Simulation summary

Hf3S5Te, two-dimensional crystal by DFT-HSE06 => ionization potential 5.53 eV
monoclinic Sn2HfS6 (space group C2/m) by PET-OMat-S+D3(BJ) (machine-learned potential) (remark: without LO-TO splitting) => top optical phonon 332 cm⁻¹
TiGeO4 (space group I41md) by LAK (remark: doubtful: it includes the strain energy of another functional's geometry) => energy of mixing from GeO2 and TiO2 in the P42/mnm structure 40.02 meV/atom
orthorhombic ordered Mg0.375Zn0.625O (space group Imm2), magnesium-site lanthanum (La_Mg) (site 2 of 3), sublattice concentration 1/6 by DFT-PBE => computed widest gap near the Fermi level 1.538 eV, computed gap between filled and empty levels 0.000 eV